Calculated properties

Within hybrid DFT (HSE06), an O vacancy with added H near the interface of orthorhombic Hf0.5Zr0.5O2(100) on amorphous SiO2 (5.9 Å into the orthorhombic Hf0.5Zr0.5O2 from interface 1) (remark: one site in one model; the passivant doesn't stay bonded at the defect; its depth differs with its charge) is found to have a net magnetic moment (spin only) in charge state +2 of 1 μ_B, a shortest interatomic distance from the H atom to a bonded neighbour, O, charge state +2 of 0.967 angstrom, a q<sub>IAO</sub>(H), charge state +2 of 0.36 e and a max. Hirshfeld spin per atom (Zr, q = +2) of 0.29 μ_B.